Sc2FeCuCo4C2 in I4/mmm, no. 139 by rev-vdW-DF2 (remark: doubtful: the cell and its end members may not have kept one structure) → E_mix (ref. ScFeCo2C and ScCuCo2C, both P4/mmm) -5.653 meV per atom